Calculated properties

Q: What does r²SCAN give for BaLa(BO3)2 (R-3)?
A: The N(EF) is 0.64 per eV per atom.

Task: estimate the r²SCAN result for AgRh3La2Ge4 (P-4m2, #115).
Answer: N(EF) 0.63 per eV per atom

Q: What does r²SCAN give for Pt3RhMg (Cmcm, #63)?
A: The N(EF) is 0.73 per eV per atom.

Task: estimate the r²SCAN result for CuPt2Ni (R-3m, #166).
Answer: N(EF) 0.69 per eV per atom

Task: estimate the r²SCAN result for SnCu8Mg3 (R3m, #160).
Answer: N(EF) 0.38 per eV per atom

Q: What does r²SCAN give for Zn3Pd2Ca3 (Cmcm, #63)?
A: The N(EF) is 0.47 per eV per atom.

Q: What does r²SCAN give for SnIn3Ba (Cmcm, #63)?
A: The N(EF) is 0.27 per eV per atom.

Q: What does r²SCAN give for ordered Sr0.5Ca0.5Au2Zn (R-3m, #166)?
A: The N(EF) is 0.40 per eV per atom.

Task: estimate the r²SCAN result for Sc4YS4 (C2/m, #12).
Answer: N(EF) 0.56 per eV per atom

Q: What does r²SCAN give for Pt4Pd7Rh (P-3m1, #164)?
A: The N(EF) is 1.57 per eV per atom.

Task: estimate the r²SCAN result for Ti2Ta4Ga3C3 (C2/c).
Answer: N(EF) 0.29 per eV per atom

Q: What does r²SCAN give for NpAuPb2O8 (C2/m, #12)?
A: The N(EF) is 0.16 per eV per atom.